First-principles data

Compound & Space group & System & Functional & Remark & Result & lab value \\
\hline
La-Er-Ir compound LaErIr₂ & #123 & (112) surface plane & GGA-PBEsol & - & surface energy 1.22 J/m² & - \\
Si(110) covered by MoSi₂ & - & - & r²SCAN with HSE06 band edges & - & electron barrier 0.549 eV; hole barrier 0.570 eV & MoSi2 on Si: Schottky barrier for electrons = 0.55 eV (n-type), Schottky barrier for holes = 0.55 eV (p-type Si) \\
trigonal HfTe₂(0001)/rhombohedral Ag₃AsSe₃(11-20) & - & - & r²SCAN+rVV10 & this method failed a lab check: work of separation & work of separation 0.307 J/m² & - \\
monoclinic Y₂Si₂O₇(110) on top of monoclinic In₂Ge₂O₇(110) & - & - & r²SCAN+rVV10 with HSE06 band edges & - & valence offset (film less substrate) -0.280 eV; conduction offset (film less substrate) 2.46 eV & - \\
Ca₃CdZr₂Ti₂O₁₂ & #77 & - & r2SCAN meta-GGA & - & volume 12.0 Å³ per atom & - \\
1L-MoSe₂ supported on Hf(10-10) & - & - & r²SCAN+rVV10 & - & unrelaxed work of separation 1.77 J/m²; spacing 2.17 Å; work function of the contact 3.94 eV; change of vacuum level on adding the sheet 0.538 eV & - \\
body-centered tetragonal In(101)/tetragonal AgLaOS(001) contact & - & - & r²SCAN+rVV10 with HSE06 band edges & this method failed a lab check: a barrier's change between two metals on one substrate & electron barrier 1.38 eV; hole barrier 1.02 eV & - \\
cubic SrF₂(111)/monoclinic ScTaO₄(010) & - & - & r²SCAN+rVV10 & - & work of separation 0.848 J/m²; shortest distance across 2.03 Å; interface dipole -0.878 eV & - \\
InAs0.9375Sb0.0625/Al0.25Ga0.75Sb on GaSb(001) & - & - & HSE06 with spin–orbit coupling & - & electron barrier from the first layer into the second 1.08 eV; hole barrier from the first layer into the second -0.411 eV; calculated first layer's gap 0.208 eV; calculated second layer's gap 0.880 eV & - \\
cubic Li₂Se(111) on top of hexagonal SrCuAs(0001) & - & - & r²SCAN+rVV10 with HSE06 band edges & - & valence offset (film less substrate) -2.43 eV; conduction offset (film less substrate) 0.721 eV & - \\
Si₀.₂₈₁₂₅Ge₀.₇₁₈₇₅/Si₀.₉₆₈₇₅Ge₀.₀₃₁₂₅ heterojunction on a (001) Si substrate & - & - & HSE06 with spin–orbit coupling & - & electron barrier from the first layer into the second -0.253 eV; hole barrier from the first layer into the second 0.720 eV; calculated first layer's gap 0.630 eV; calculated second layer's gap 1.10 eV & - \\
fcc Au(100)/cubic CaO(100) contact, lattice match 2 & - & - & r²SCAN+rVV10 with HSE06 band edges & this method failed a lab check: a barrier's change between two metals on one substrate & electron barrier 3.18 eV; hole barrier 2.13 eV & - \\
α-SnWO₄(010)/orthorhombic Ta₃N₅(001), lattice match 2 & - & - & r²SCAN+rVV10 & - & work of separation 1.10 J/m²; shortest distance across 2.04 Å; interface dipole 0.141 eV & - \\
cubic AuZn(111)/tetragonal WSi₂(110) & - & - & r²SCAN+rVV10 & - & work of separation 2.76 J/m²; shortest distance across 2.45 Å; contact potential 0.318 eV & - \\
In₂AsP(110) covered by Pt & - & - & r²SCAN with HSE06 band edges & this method failed a lab check: a barrier's change between two contacts on one III–V crystal; this method failed a lab check: a barrier's change between two nitrides or other such compounds on Si or Ge & electron barrier 0.0242 eV; hole barrier 0.727 eV & - \\
cubic KCl(110)/orthorhombic LaGaO₃(001) & - & - & r²SCAN+rVV10 & - & work of separation 0.524 J/m²; shortest distance across 2.63 Å; interface dipole -1.10 eV & - \\